Calculated properties

- HfTeSe4 (P2/m): rVV10 reciprocal of the direction-averaged inverse hole effective mass 0.242 mₑ
- monoclinic Pb3BeSSe3 (Cm): SG4 reciprocal of the direction-averaged inverse hole effective mass 0.494 mₑ
- tetragonal Li2MgCdP2 (P-4m2): GGA-PBEsol reciprocal of the direction-averaged inverse hole effective mass 0.278 mₑ, Hill-averaged shear modulus GH 41.27 GPa, modulus of elasticity (Hill average) 100.2 GPa, elastic stiffness coefficient c11 115.7 GPa, elastic stiffness coefficient c12 28.67 GPa
- Sc3GaAl2N6 (Cm), +0.8% uniaxial strain along [001]: SCAN reciprocal of the direction-averaged inverse hole effective mass 0.629 mₑ, E_strained − E_unstrained 0.592 meV atom⁻¹, stress along the uniaxial loading direction (positive for tension) 2.131 GPa
- NaLi2AcP2 (P-3m1): GGA-PBEsol reciprocal of the direction-averaged inverse hole effective mass 0.436 mₑ, Hill-averaged shear modulus GH 42.28 GPa, modulus of elasticity (Hill average) 100.2 GPa, elastic stiffness coefficient c11 113.5 GPa, elastic stiffness coefficient c12 25.60 GPa
- tetragonal CSe2 (P4_2/mnm): LDA+SOC (remark: doubtful) reciprocal of the direction-averaged inverse hole effective mass 1.183 mₑ
- orthorhombic KAsTi2O6 (Amm2), external pressure of 6 GPa: GGA-PBEsol reciprocal of the direction-averaged inverse hole effective mass 1.590 mₑ
- Sr2Pb4O4BrCl3 (P1), -1% biaxial strain in the (001) plane: rev-vdW-DF2 reciprocal of the direction-averaged inverse hole effective mass 2.802 mₑ, E_strained − E_unstrained 0.972 meV atom⁻¹, ⟨σ∥⟩ (tension positive) -0.498 GPa
- rhombohedral BaAl2TiO6 (R-3): LDA+U (remark: doubtful) reciprocal of the direction-averaged inverse hole effective mass 1.988 mₑ
- triclinic C8H14O6Se2 (P-1): PBEsol+D3 (remark: doubtful) reciprocal of the direction-averaged inverse hole effective mass 3.000 mₑ
- CdGa4Sb4Se (R3m): r²SCAN reciprocal of the direction-averaged inverse hole effective mass 0.066 mₑ
- monoclinic C5H5NO3S (P2_1/c), external pressure of 6 GPa: rVV10 (remark: doubtful) reciprocal of the direction-averaged inverse hole effective mass 4.841 mₑ
- triclinic C18H4F4N4S4 (P-1), external pressure of 1.5 GPa: r2SCAN+D3(BJ) reciprocal of the direction-averaged inverse hole effective mass 1.445 mₑ
- zinc-blende AlN: LDA (remark: doubtful) reciprocal of the direction-averaged inverse hole effective mass 0.666 mₑ
- anatase TiO2 (I4_1/amd), +3.38% shear deformation between [001] and [100]: GFN1-xTB (tight binding) (remark: doubtful) reciprocal of the direction-averaged inverse hole effective mass 1.263 mₑ [observed: unstrained TiO2 (anatase, I41/amd): hole mass = 0.8 m_e (298 K)]
- tetragonal CsRbH2Cl4 (I422), external pressure of 1.5 GPa: BEEF-vdW reciprocal of the direction-averaged inverse hole effective mass 1.465 mₑ